Simulation summary

[r2SCAN+rVV10] hydroxylated m-ZrO2(-111) surface (4.5 bridging OH/nm²), tricarbonyl(1,3-cyclohexadiene)ruthenium adsorbed, cell footprint 1.33 nm²: d(O_ads–Zr_surf), shortest = 2.67 Å, d(O_ads–H_surf), shortest = 2.07 Å, adsorbate net charge from Bader analysis = -0.02 e